Ir(111), with a quarter layer of O in fcc hollows (2×2), C atom (in C2H3O; bonded to 3 H and C) of reacted acetic acid (split into C2H3O (on Ir and O) and OH (on Ir)), coverage 0.98 per nm² by PBEsol ΔSCF on r2SCAN+rVV10 geometries (remark: not checked against measurements; other products may be lower) → C 1s CLS (reference: C bonded to 3 H and C in AcOH gas, adsorbate-free surface WF added) -1.20 eV